Simulation summary

1. reaction WCl₂Br₃(g) + e⁻ → WCl₂Br₂⁻(g) + Br(g): ωB97M-V//ωB97X-D3(BJ) (remark: not checked against measurements; far from the other functionals) thermochemical threshold energy at 0 K -0.52 eV
2. gas-phase ion-pair formation e⁻ + Si(nPr)(OMe)3 → Si(OMe)3⁻ + nPr⁺ (rearranged) + e⁻: ωB97M-V//ωB97X-D3(BJ) (remark: not checked against measurements) thermochemical threshold energy at 0 K 9.63 eV
3. the gas-phase dissociative electron attachment e⁻ + Ta(SH)3 → Ta(SH)2⁻ + SH: B2GP-PLYP-D3(BJ)//ωB97X-D3(BJ) (remark: not checked against measurements; a ground state's spin is unsure; the neutral has a lower form) thermochemical threshold energy at 0 K 2.69 eV
4. formation of the CO⁺/Mo(CO)₅⁻ ion pair in electron collisions with free Mo(CO)₆ molecules: PBE0-D3(BJ)//ωB97X-D3(BJ) (remark: not checked against measurements) thermochemical threshold energy at 0 K 13.71 eV
5. the gas-phase dissociative ionization e⁻ + Si(OMe)3(OAc) → Si(OMe)2(OAc) + OCH3⁺ (rearranged) + 2 e⁻: r2SCAN-D4//ωB97X-D3(BJ) (remark: not checked against measurements) thermochemical threshold energy at 0 K 12.10 eV
6. gas-phase dissociative electron attachment e⁻ + TaMe4 → TaMe3 + CH3⁻: CCSD(T)//ωB97X-D3(BJ) (remark: not checked against measurements; a structure keeps a stray imaginary mode; a ground state's spin is unsure) thermochemical threshold energy at 0 K 2.94 eV
7. the gas-phase dissociative ionization e⁻ + Ge(SiH3) → Ge⁺ + SiH3 + 2 e⁻: ωB97M-V//ωB97X-D3(BJ) (remark: not checked against measurements) thermochemical threshold energy at 0 K 10.02 eV
8. formation of the AsH₃⁺/MoCl₅⁻ ion pair in electron collisions with free MoCl₅(AsH₃) molecules: B2GP-PLYP-D3(BJ)//ωB97X-D3(BJ) (remark: not checked against measurements) thermochemical threshold energy at 0 K 6.29 eV
9. the gas-phase dissociative ionization e⁻ + GaMe(OMe)2 → Ga(OMe)2⁺ + CH3 + 2 e⁻: B2GP-PLYP-D3(BJ)//ωB97X-D3(BJ) (remark: not checked against measurements) thermochemical threshold energy at 0 K 10.50 eV
10. the gas-phase dissociative ionization e⁻ + SbOBr2 → SbOBr⁺ + Br + 2 e⁻: B2GP-PLYP-D3(BJ)//ωB97X-D3(BJ) (remark: not checked against measurements) thermochemical threshold energy at 0 K 10.92 eV
11. the gas-phase dissociative ionization e⁻ + Ge(NHMe)(NEtMe) → Ge(NEtMe) + NHMe⁺ (rearranged) + 2 e⁻: PBE0-D3(BJ)//ωB97X-D3(BJ) (remark: not checked against measurements) thermochemical threshold energy at 0 K 9.26 eV
12. the gas-phase dissociative electron attachment e⁻ + RuCpH → RuH + Cp⁻: PBE0-D3(BJ)//ωB97X-D3(BJ) (remark: not checked against measurements) thermochemical threshold energy at 0 K 1.87 eV
13. gas-phase dissociative electron attachment e⁻ + IrCp(CNMe) → Ir(CNMe)⁻ + Cp, CNMe: methyl isocyanide: r2SCAN-D4//ωB97X-D3(BJ) (remark: not checked against measurements; a ground state's spin is unsure) thermochemical threshold energy at 0 K 2.19 eV
14. the gas-phase ion-pair formation e⁻ + SiMe(NC4H8) → Si(NC4H8)⁺ + CH3⁻ + e⁻, ligand: pyrrolidino: PBE0-D3(BJ)//ωB97X-D3(BJ) (remark: not checked against measurements) thermochemical threshold energy at 0 K 9.44 eV
15. gas-phase dissociative electron attachment e⁻ + MgMe2 → MgMe + CH3⁻: CCSD(T)//ωB97X-D3(BJ) (remark: not checked against measurements) thermochemical threshold energy at 0 K 2.70 eV
16. the gas-phase dissociative electron attachment e⁻ + W(OH)4 → W(OH)3 + OH⁻: ωB97M-V//ωB97X-D3(BJ) (remark: not checked against measurements; a ground state's spin is unsure) thermochemical threshold energy at 0 K 2.74 eV
17. the gas-phase dissociative electron attachment e⁻ + La(vinyl)Cl2 → La(vinyl)Cl⁻ (rearranged) + Cl: r2SCAN-D4//ωB97X-D3(BJ) (remark: not checked against measurements) thermochemical threshold energy at 0 K 4.53 eV
18. gas-phase dissociative electron attachment e⁻ + Te(vinyl) → Te⁻ + C2H3: B2GP-PLYP-D3(BJ)//ωB97X-D3(BJ) (remark: not checked against measurements) thermochemical threshold energy at 0 K 0.80 eV
19. ReO₂⁺ + NH₂ + 2e⁻ channel in electron ionization of gas-phase ReO₂(NH₂): B2GP-PLYP-D3(BJ)//ωB97X-D3(BJ) (remark: not checked against measurements; a ground state's spin is unsure) thermochemical threshold energy at 0 K 13.78 eV
20. gas-phase dissociative electron attachment e⁻ + Zn(NHMe)2 → Zn(NHMe)⁻ + NHMe: ωB97M-V//ωB97X-D3(BJ) (remark: not checked against measurements) thermochemical threshold energy at 0 K 2.00 eV
21. the gas-phase dissociative ionization e⁻ + SiF2BrI → SiF2I⁺ + Br + 2 e⁻: r2SCAN-D4//ωB97X-D3(BJ) (remark: not checked against measurements) thermochemical threshold energy at 0 K 12.19 eV
22. gas-phase ion-pair formation e⁻ + SiF3(OiPr) → SiF3⁻ + OiPr⁺ (rearranged) + e⁻: CCSD(T)//ωB97X-D3(BJ) (remark: not checked against measurements) thermochemical threshold energy at 0 K 8.86 eV
23. gas-phase ion-pair formation e⁻ + AgMe → Ag⁺ + CH3⁻ + e⁻: CCSD(T)//ωB97X-D3(BJ) (remark: not checked against measurements) thermochemical threshold energy at 0 K 9.36 eV
24. gas-phase dissociative ionization e⁻ + TaF4(OtBu) → TaF3(OtBu) + F⁺ + 2 e⁻: r2SCAN-D4//ωB97X-D3(BJ) (remark: not checked against measurements) thermochemical threshold energy at 0 K 23.68 eV